Computed values

Q: What does HSE06 hybrid DFT give for In3SbTe2 [#71] (external pressure of 2 GPa)?
A: The mean atomic volume is 28 Å³/atom.

Q: What does r2SCAN meta-GGA give for SnRh6Mo [#123] (at the lattice parameters of MoRh6Ga)?
A: The density of states N(E) averaged over approximately E_F ± 0.2 eV is 0.592 states/eV per atom.

Task: estimate the r2SCAN meta-GGA result for YScIn2N4 [Pmm2].
Answer: mean atomic volume 13 Å³/atom

Q: What does r2SCAN meta-GGA give for 10H-SiC [P3m1] (+0.5% uniaxial strain along [0001])?
A: The average lateral strain is -0.039 %.

Q: What does PET-OMat-S (machine-learned potential) give for GeSi3C3Sn [#38] (remark: without LO-TO splitting)?
A: The highest-frequency Γ mode without LO–TO splitting is 755 1/cm.

Task: estimate the HSE06 hybrid DFT result for Pb3ZrHf2 [#65] (remark: without LO-TO splitting).
Answer: highest-frequency Γ mode without LO–TO splitting 200 1/cm

Q: What does DFT-LDA give for PdYLiGe [#216]?
A: The directional harmonic mean hole mass ⟨1/m_h*⟩⁻¹ is 0.259 mₑ.

Task: estimate the PET-OMat-S (machine-learned potential) result for WZrC [#189].
Answer: second-order elastic constant C44 138.8 GPa, VRH Poisson's ratio 0.313, longitudinal acoustic velocity (polycrystalline average) 5.572 km/s, polycrystalline shear wave velocity 2.908 km/s and θ_D from elastic constants 405.1 K

Task: estimate the r2SCAN meta-GGA result for Cu2LuBaGe2 [#164].
Answer: enthalpy of formation -0.6 eV atom⁻¹

Task: estimate the HSE06 hybrid DFT result for AlTaZr [#74].
Answer: density of states N(E) averaged over approximately E_F ± 0.2 eV 0.742 states/eV per atom

Q: What does r2SCAN meta-GGA give for BaTe3 [#12]?
A: The mean atomic volume is 38 Å³/atom.

Q: What does rMS-RPBEl give for Mg4SSeTe2 [#160]?
A: The theoretical E_g is 2.2 eV.